Crystal & Case & Method & Remark & log10[k(400 °C)/s⁻¹] for the adsorbed precursor state reacting \\
\hline
a-SiO$_{2}$ slab with 4.1 surface OH per nm² & reaction O-H* + MoOCl4 → O-MoOCl3* + HCl at a full inhibitor layer of butylphosphonic acid (bound by BuPO3H2 + OH* → PC4H10O3* + H2O; 3.4 per nm²), 1.45 nm² supercell, gas pressure 10 Pa & transition-state theory on HSE06-D3(BJ)//r2SCAN+rVV10 & not checked against measurements; from a constrained structure, not a true saddle; one patch of a glass that a learned potential made; the slab has a lower form; the true top may be higher; with estimated vibrations & -11.0 \\